Computed values

Within r2SCAN+rVV10 on rev-vdW-DF2 geometries, an ordered monolayer of the phosphonic acid C18H39O3P (R-PO(OH)2 → RPO3H* + H*, R = octadecyl, H* on a surface anion) on clean Cu$_{2}$O(111) (4.84 molecules per nm², 3 per cell) (remark: this kind of calculation missed its lab check; such changes were mostly too negative; a non-stoichiometric surface may be more stable; not every molecule is bonded to the surface; protons moved, so the layer isn't quite the equation's product; includes a rearrangement of the surface) is found to have a coating-induced work function change Δφ from the vacuum level shift under flat-band conditions of -1.17 eV. Within optB88-vdW on rev-vdW-DF2 geometries, an ordered monolayer of the amine C8H19N (R-NH2 → RNH2*, R = octyl) on clean molybdenum (110) surface (4.77 molecules per nm², 1 per cell) (remark: this kind of calculation missed its lab check; such changes were mostly too negative; noisy by about 0.05 eV) is found to have a work function change upon coating of -2.71 eV. An ordered monolayer of the phosphonic acid C6H7O3P (R-PO(OH)2 → RPO3H* + H*, R = phenyl, H* on a surface anion) on clean (001) surface of monoclinic WO$_{3}$ (3.69 molecules per nm², 2 per cell) was studied in BEEF-vdW on rev-vdW-DF2 geometries (remark: this kind of calculation missed its lab check; such changes were mostly too negative; protons moved, so the layer isn't quite the equation's product), where its coating-induced work function change Δφ from the vacuum level shift under flat-band conditions equals -2.15 eV. Within r2SCAN+rVV10 on rev-vdW-DF2 geometries, an ordered monolayer of the thiol C12H26S (R-SH → RS* + H*, R = dodecyl, H* on a surface anion) on bare rutile TiO2(110) (3.49 molecules per nm², 2 per cell) (remark: this kind of calculation missed its lab check; sensitive to the slab's thickness; such changes were mostly too negative; protons moved, so the layer isn't quite the equation's product) is found to have a coating-induced work function change Δφ from the vacuum level shift under flat-band conditions of -1.18 eV. An ordered monolayer of the silanetriol C8H20O3Si (O-H* + R-Si(OH)3 → O-Si(OH)2R* + H2O, R = octyl) on 4H-SiC(0001), with one OH on each top Si atom (4.07 molecules per nm², 1 per cell) was studied in BEEF-vdW on rev-vdW-DF2 geometries (remark: this kind of calculation missed its lab check; on the hexagonally stacked one of this polytype's two terraces; such changes were mostly too negative; the silanes aren't cross-linked), where its coating-induced work function change Δφ from the vacuum level shift under flat-band conditions equals 0.40 eV. Within optB88-vdW on rev-vdW-DF2 geometries, an ordered monolayer of the phosphonic acid C18H39O3P (R-PO(OH)2 → RPO3H* + ½ H2, R = octadecyl) on clean tantalum (110) surface (5.21 molecules per nm², 2 per cell) (remark: this kind of calculation missed its lab check; such changes were mostly too negative; noisy by about 0.05 eV) is found to have a work function change upon coating of -2.83 eV. Within optB88-vdW on rev-vdW-DF2 geometries, an ordered monolayer of the carboxylic acid C13H23F3O2 (R-COOH → RCOO* + ½ H2, R = 12,12,12-trifluorododecyl) on clean copper (111) surface (3.64 molecules per nm², 1 per cell) (remark: this kind of calculation missed its lab check; such changes were mostly too negative; noisy by about 0.05 eV) is found to have a work function change upon coating of -0.14 eV. Within rev-vdW-DF2, an ordered monolayer of the alkyne C14H26 (R-C≡CH → RCC* + ½ H2, R = dodecyl) on clean cobalt (0001) surface (4.76 molecules per nm², 1 per cell) (remark: this kind of calculation missed its lab check; such changes were mostly too negative) is found to have a work function change upon coating of -1.40 eV. An ordered monolayer of the thiol C12H26S (R-SH → RS* + ½ H2, R = dodecyl) on clean ruthenium (0001) surface (3.97 molecules per nm², 1 per cell) was studied in BEEF-vdW on rev-vdW-DF2 geometries (remark: this kind of calculation missed its lab check; such changes were mostly too negative), where its work function change upon coating equals -1.35 eV. Within optB88-vdW on rev-vdW-DF2 geometries, an ordered monolayer of the alkyne C10H18 (Si-H* + R-C≡CH → Si-CH=CHR*, R = octyl) on Si(111):H (1 H per topmost Si) (5.21 molecules per nm², 2 per cell) (remark: this kind of calculation missed its lab check; such changes were mostly too negative) is found to have a coating-induced work function change Δφ from the vacuum level shift under flat-band conditions of -1.13 eV. An ordered monolayer of the phosphonic acid C10H6F17O3P (R-PO(OH)2 → RPO3H* + ½ H2, R = 1H,1H,2H,2H-perfluorodecyl) on clean TiN(100) (2.8 molecules per nm², 1 per cell) was studied in optB88-vdW on rev-vdW-DF2 geometries (remark: this kind of calculation missed its lab check; such changes were mostly too negative; noisy by about 0.05 eV), where its work function change upon coating equals 1.02 eV. An ordered monolayer of the thiol C12H26S (R-SH → RS* + H*, R = dodecyl, H* on a surface anion) on bare wurtzite ZnO(10-10) (4.47 molecules per nm², 3 per cell) was studied in r2SCAN+rVV10 on rev-vdW-DF2 geometries (remark: this kind of calculation missed its lab check; such changes were mostly too negative), where its coating-induced work function change Δφ from the vacuum level shift under flat-band conditions equals -0.81 eV. Within r2SCAN+rVV10 on rev-vdW-DF2 geometries, an ordered monolayer of the aminosilane C15H35NSi (O-H* + R-SiMe2(NMe2) → O-SiMe2R* + HNMe2, R = undecyl) on hydroxyl-covered (0001) plane of α-phase Al$_{2}$O$_{3}$ with 15.3 × 10¹⁴ bridging OH groups per cm² (3.41 molecules per nm², 2 per cell) (remark: this kind of calculation missed its lab check; such changes were mostly too negative) is found to have a coating-induced work function change Δφ from the vacuum level shift under flat-band conditions of 0.51 eV. Within rev-vdW-DF2, an ordered monolayer of the phosphonic acid C18H39O3P (R-PO(OH)2 → RPO3H* + H*, R = octadecyl, H* on a surface anion) on clean (001) surface of monoclinic HfO$_{2}$ (3.79 molecules per nm², 1 per cell) (remark: this kind of calculation missed its lab check; such changes were mostly too negative) is found to have a coating-induced work function change Δφ from the vacuum level shift under flat-band conditions of -1.55 eV. An ordered monolayer of the thiol C11H24S (R-SH → RS* + ½ H2, R = undecyl) on clean gold (111) surface (3.92 molecules per nm², 2 per cell) was studied in r2SCAN+rVV10 on rev-vdW-DF2 geometries (remark: this kind of calculation missed its lab check; without the metal adatoms that real thiolates bind; such changes were mostly too negative; without the herringbone reconstruction), where its work function change upon coating equals -1.34 eV. Within BEEF-vdW on rev-vdW-DF2 geometries, an ordered monolayer of the alcohol C18H38O (R-OH → RO* + ½ H2, R = octadecyl) on clean tungsten (110) surface (4.04 molecules per nm², 2 per cell) (remark: this kind of calculation missed its lab check; such changes were mostly too negative) is found to have a work function change upon coating of -2.10 eV. An ordered monolayer of the silanetriol C11H26O4Si (O-H* + R-Si(OH)3 → O-Si(OH)2R* + H2O, R = 11-hydroxyundecyl) on α-cristobalite SiO$_{2}$(101) surface with 4.9 single silanol groups per nm² (4.9 molecules per nm², 2 per cell) was studied in r2SCAN+rVV10 on rev-vdW-DF2 geometries (remark: this kind of calculation missed its lab check; such changes were mostly too negative; the silanes aren't cross-linked), where its coating-induced work function change Δφ from the vacuum level shift under flat-band conditions equals 1.12 eV. An ordered monolayer of the thiol C8H18S (R-SH → RS* + ½ H2, R = octyl) on clean platinum (111) surface (4.28 molecules per nm², 2 per cell) was studied in BEEF-vdW on rev-vdW-DF2 geometries (remark: this kind of calculation missed its lab check; such changes were mostly too negative), where its work function change upon coating equals -2.06 eV.